Simulation summary

Formula & Symmetry & Case & Functional & Remark & Binding-energy shift of the B 1s photoemission peak from its position in the defect-free material [eV] \\
\hline
BN & F-43m & substitutional Sc impurity at the B site, charge 0, atom: B with 4 N at 1.53 to 1.57 Å, 5.1 Å from the defect & HSE06 ΔSCF on r²SCAN geometries & such values missed their lab check, which had only other elements & -0.11 \\